AuGeBi (space group P3m1) was studied in PBEsol, where its elastic tensor component C44 equals 20.77 GPa.
Within r2SCAN50, Sn4CdS2Se3 (space group R3m) is found to have a calculated bandgap of 2.9 eV.